## La2Au4Ga3Al [C222], Pd substituting for Au (site 2 of 3), 1 in 12
DFT-PBEsol results
substitution energy: -0.27 eV

## MoFe₂Al(110) surface [Fm3̄m, No. 225], d_slab = 8.2 Å
DFT-PBEsol results
remark: not the ground state
surface energy σ: 2.56 J m-2

## PtB [P3̄m1, No. 164]
DFT (r2SCAN) results
unit-cell edge length a: 3.090 Å
length of lattice vector c: 5.620 Å
density: 14.72 g/cm^3
⟨d_NN⟩: 2.080 Å
smallest interatomic separation: 2.036 Å
experiment: PtB (P63/mmc): density 17.253 g/cm³ (X-ray)

## LaHI₂, two-dimensional structure
r²SCAN+D3(BJ)-ATM results
ionization energy: 6.76 eV

## In₂Te₅ [P1, No. 1], In-site C (CIn) (site 2 of 2), substituted fraction x = 1/8
r²SCAN+D3(BJ) results
unit-cell edge length a: 4.332 Å
lattice constant b: 8.526 Å
length of lattice vector c: 13.61 Å
average distance from the dopant site to its 4 nearest neighbors: 2.281 Å
relative change in volume per atom: -1.510 %

## Mg₂Zn₈Se₂TeS₇ [Pm, No. 6]
PBEsol+D3(BJ) results
remark: doubtful: it includes the strain energy of another functional's geometry
ΔE_f: -0.81 eV per atom

## Nb4NiAs [P4/mcc]
MACE-MPA-0 (machine-learned potential) results
volume: 16.5 Å³/atom

## BaCaCuBiO₅ [P4mm, No. 99], Ca-site K (KCa), substituted fraction x = 1/4
DFT (r2SCAN) results
remark: doubtful
total spin moment m_s of the cell: 0.836 μB

## Ti4Rh8Ni3Pd [I4/mmm]
DFT (r2SCAN) results
ΔE_f: -0.62 eV per atom

## RaHfO₃ [Pm3̄m, No. 221], Ra-site K (KRa), substituted fraction x = 1/8
DFT-PBEsol results
substitution energy: 3.99 eV

## NpPt3 [P63/mmc], neutral Pt vacancy (site 1 of 2), 32-atom cell, Np-rich
PBEsol+D3(BJ)-ATM results
remark: doubtful: it includes the strain energy of another functional's geometry
formation energy: 1.23 eV

## K₆InTe₄Cl [P6₃mc, No. 186], Te-site Sb (SbTe) (4-fold site), substituted fraction x = 1/8
DD-PBE0 results
theoretical largest energy gap near the Fermi level: 1.986 eV
theoretical HOMO-LUMO energy gap ΔE_HL: 0.000 eV
total spin moment m_s of the cell: 1 μB
maximum local spin moment: 0.475 μB

## Ti₅V₃N₂ [I4/mmm, No. 139]
DFT (r2SCAN) results
S-wave velocity of the polycrystalline material: 4.457 km s⁻¹
Debye temperature from elastic constants: 620.9 K

## Li₆NCl₃(112̄0) surface [P3̄m1, No. 164], d_slab = 5.4 Å
hybrid DFT (HSE06) results
ionization energy: 3.90 eV

## Mg₂Pb₅Se₇ [P1̄, No. 2], Mg-site Na (NaMg), substituted fraction x = 1/4
SCAN+rVV10 results
remark: doubtful: it includes the strain energy of another functional's geometry
substitution energy: 0.66 eV

## Mg5Pd2Cu [Pbam]
DFT (r2SCAN) results
density of states within about 0.4 eV of the Fermi energy: 0.315 states/eV per atom

## CuAl₈, (100)-cut slab, roughly 8 Å in thickness, a {110} face of the cubic parent, outermost aluminum substituted with cobalt
DFT-PBEsol results
theoretical band gap E_g: 0.00 eV

## CaGa₂Ge [P4/mmm, No. 123]
AM05 results
density of states within about 0.4 eV of the Fermi energy: 0.418 states/eV per atom

## LaAu4AgGa2 [R-3m], (11-20) surface, 4.4 Å film
DFT-PBEsol results
remark: doubtful
density of states within about 0.2 eV of the Fermi energy: 0.678 states/eV per atom

## Rb2AgCuBr4Cl2 [I4/mmm], Te substituting for Cl, 1 in 8
WC results
remark: doubtful
total spin moment m_s of the cell: 0.021 μB
maximum local spin moment: 0.004 μB

## HfZr₂Ru₃Co₃Al₃ [Imm2, No. 44]
PET-OMat-S (machine-learned potential) results
ΔE_f: -0.64 eV per atom

## Ti₃AuN [Cmcm, No. 63], N-site P (PN), substituted fraction x = 1/6
DFT (r2SCAN) results
density of states within about 0.4 eV of the Fermi energy: 0.710 states/eV per atom

## Ba₃Au₄ [Immm, No. 71]
DFT (LDA) results
remark: doubtful: it includes the strain energy of another functional's geometry
ΔE_f: -0.63 eV per atom

## Pd₃NiSb₈(0001) surface [R3̄, No. 148], d_slab = 7.4 Å
DFT-PBEsol results
density of states within about 0.2 eV of the Fermi energy: 0.465 states/eV per atom